Calculated properties

Within LAK, O vacancy in monoclinic HfO<sub>2</sub>(010) stack with TiN(001) electrodes and 7.5 extra O per nm² (in m-HfO<sub>2</sub>, 7.1 Å from the outermost atomic plane of the electrode at interface 1, coordinated by 4 Hf, 9.4×10¹³ cm⁻²) (remark: one site in one model; only metastable here; a lone defect's would differ; not checked against measurements) is found to have an E<sub>f</sub>(E<sub>F</sub>,electrode) relative to molecular O<sub>2</sub> of 6.28 eV, a scavenging energy of this site's O into the electrode onto an inner N site, the displaced N moving towards or into the interface (negative if favorable) of 5.70 eV, an E<sub>scav</sub>(O), this site → pre-existing V_N in the electrode (negative = exothermic) of 1.09 eV and an O transfer energy from this site to the nearer interface (negative = favourable) of 4.03 eV.